ordered Ba0.5Sr0.5Al3 [Pmma] / r2SCAN meta-GGA / density: 3.20 g cm⁻³ / energy relative to the most stable decomposition products: 32 meV atom⁻¹ / E_coh per atom: 3.43 eV atom⁻¹ / D(EF): 0.36 per eV per atom
SrCuSi [P6_3/mmc] / r2SCAN+rVV10 / density: 4.44 g cm⁻³ / energy relative to the most stable decomposition products: 26 meV atom⁻¹ / E_coh per atom: 4.01 eV atom⁻¹ / D(EF): 0.65 per eV per atom
CaLu2CF4 [R-3m] / r2SCAN meta-GGA / density: 7.35 g cm⁻³ / energy relative to the most stable decomposition products: 25 meV atom⁻¹ / E_coh per atom: 5.97 eV atom⁻¹
Cu3MgScSe4 [P-43m] / r2SCAN meta-GGA / density: 4.86 g cm⁻³ / energy relative to the most stable decomposition products: 96 meV atom⁻¹ / E_coh per atom: 3.92 eV atom⁻¹
cupric dichromate [C2] / r2SCAN+U / density: 3.46 g cm⁻³ / energy relative to the most stable decomposition products: 24 meV atom⁻¹
La2AgIn [Fm-3m] / DFT (PBE) / density: 6.93 g cm⁻³ / energy relative to the most stable decomposition products: 9 meV atom⁻¹ / E_coh per atom: 3.71 eV atom⁻¹ / D(EF): 1.15 per eV per atom
B2 ZrIr / DFT (PBE) / density: 13.03 g cm⁻³ / energy relative to the most stable decomposition products: 95 meV atom⁻¹ / E_coh per atom: 7.55 eV atom⁻¹ / D(EF): 0.93 per eV per atom
Ni2Sb [Pnma] / r2SCAN meta-GGA / density: 9.53 g cm⁻³ / energy relative to the most stable decomposition products: 148 meV atom⁻¹ / E_coh per atom: 3.97 eV atom⁻¹ / D(EF): 0.48 per eV per atom
lithium aluminium oxide [I4_1/amd] / r2SCAN meta-GGA / density: 3.53 g cm⁻³ / energy relative to the most stable decomposition products: 31 meV atom⁻¹ / E_coh per atom: 5.65 eV atom⁻¹; vs measured: density = 3.51 g/cm³ (δ)
OsZn2H6 [R-3] / r2SCAN meta-GGA / density: 6.36 g cm⁻³ / energy relative to the most stable decomposition products: -6 meV atom⁻¹ / E_coh per atom: 2.81 eV atom⁻¹
BaAlSi [P6_3/mmc] / DFT (PBE) / density: 3.84 g cm⁻³ / energy relative to the most stable decomposition products: -33 meV atom⁻¹ / E_coh per atom: 3.69 eV atom⁻¹ / D(EF): 0.52 per eV per atom
V8C7 [Fm-3m] / r2SCAN+rVV10 / density: 5.84 g cm⁻³ / energy relative to the most stable decomposition products: 81 meV atom⁻¹ / E_coh per atom: 6.82 eV atom⁻¹ / D(EF): 0.51 per eV per atom; vs measured: V8C7 (cubic, P4332): density = 5480 kg/m³